We ran PBEsol on HSE06 geometries on the Al_Y–Al_Y complex in cubic Y2O3 (charge -1, spin 1/2, on the Y site with 6 O at a mean 2.28 Å and the Y site with 6 O at a mean 2.28 Å, about C1 symmetry, nucleus: Y with 6 O at 2.24 to 2.39 Å, 3.83 Å from the atom with the most spin) (remark: hardly checked against measurements for such a metal; the orbital term is left out, and may be large; the isotropic part lacks core polarization) and found that its isotropic ⁸⁹Y hyperfine coupling a is -21.0 MHz and its axial ⁸⁹Y hyperfine coupling b (A∥ = a + 2b) is -2.10 MHz.